{"formula": "bare Ge(111)-(2×2) surface with adatoms", "case": "reaction GaCl3(g) → GaCl2* + Cl* (dissociative adsorption; GaCl2 goes to the Ge rest atom and Cl to the Ge adatom) at an adatom and the nearest rest atom (bare Ge and bare Ge), A = 1.66 nm² per surface cell", "xc": "r2SCAN+rVV10", "d(Ga–Ge) at the TS (bond formed) [Å]": 2.41, "d(Cl–Ge) at the TS (bond formed) [Å]": 2.23, "transition-state interatomic distance of the Ga–Cl bond broken in the reaction [Å]": 3.55, "lower bound on ν‡ (imaginary mode, absolute value) [cm-1]": 43}